Calculated properties

W3VS7Se (Pm) by vdW-DF-cx -> N(E) within ~0.4 eV of EF 0.288 states/eV per atom
SrRh6GeAs3 (P-6m2), point defect V_{Rh}^{×} (12-fold site), 33-site supercell by HSE06 hybrid DFT -> N(E) within ~0.4 eV of EF 0.344 states/eV per atom
Ca5Sc3 (Cmmm) by DFT (PBEsol) -> N(E) within ~0.4 eV of EF 1.867 states/eV per atom, GH 7.11 GPa, Young's modulus (Voigt–Reuss–Hill average) 19.52 GPa, Poisson's ratio (Hill) 0.373, vL (polycrystal) 4.032 km s⁻¹, transverse elastic wave velocity in the polycrystal 1.814 km s⁻¹
Sr2MgIr4Sb3 (C222) by vdW-DF3-opt1 -> N(E) within ~0.4 eV of EF 0.536 states/eV per atom